formula, space group, method, result, expt.
Al3 C3 Sc1, P63/mmc, DFT (r2SCAN), low-frequency dielectric constant 133.0, -
Ag2 S2 Se2 Sn1 Sr1, C2, DFT (r2SCAN), NLO coefficient d_powder 9.83 pm/V; d_max for E(2ω) ∥ E(ω) 16.0 pm/V; Miller's delta 0.046 pm/V, -
Al4 Cu1 In1 S8, R3m, DFT (r2SCAN), longitudinal piezoelectric e constant maximised over direction 0.11 C m⁻²; longitudinal piezoelectric d constant maximised over direction 0.7 pC/N; maximum shear piezoelectric response d_shear 1.2 pC/N; hydrostatic piezoelectric strain coefficient (magnitude) 0.5 pC/N; maximum longitudinal piezoelectric voltage coefficient 6.7 mV m/N; largest electromechanical coupling k_t² 0.1 %, -
Co1 Ga1 Mn1 Ta1, F-43m, DFT (r2SCAN), low-frequency dielectric constant 58.0, -
Ge1 O1 S1 Sr1, Pbcm, DFT (r2SCAN), maximum polar-mode LO frequency ω_LO 647 cm⁻¹, -
Al13 Mn4 Si4, F-43m, DFT (r2SCAN), average on-site harmonic force constant for manganese 223 N/m; average on-site harmonic force constant for aluminum 108 N/m; average on-site harmonic force constant for silicon 189 N/m, -
O8 Si2 V3, Pc, r2SCAN+U and HSE06, longitudinal piezoelectric e constant maximised over direction 1.26 C m⁻²; longitudinal piezoelectric d constant maximised over direction 6.2 pC/N; maximum shear piezoelectric response d_shear 11.8 pC/N; hydrostatic piezoelectric strain coefficient (magnitude) 0.3 pC/N; maximum longitudinal piezoelectric voltage coefficient 28.7 mV m/N; largest electromechanical coupling k_t² 2.1 %, -
monteponite (cadmium oxide), -, DFT (r2SCAN), average linear thermal expansion coefficient at 100 K 6.4 ppm/°C; average linear thermal expansion coefficient at 200 K 10.8 ppm/°C; average linear thermal expansion coefficient at 300 K 12.3 ppm/°C; average linear thermal expansion coefficient at 400 K 13.0 ppm/°C; average linear thermal expansion coefficient at 500 K 13.3 ppm/°C; average linear thermal expansion coefficient at 700 K 13.6 ppm/°C, "linear thermal expansion coefficient 14 10⁻⁶/K (NaCl type, 300 to 770 K, dilatometer)"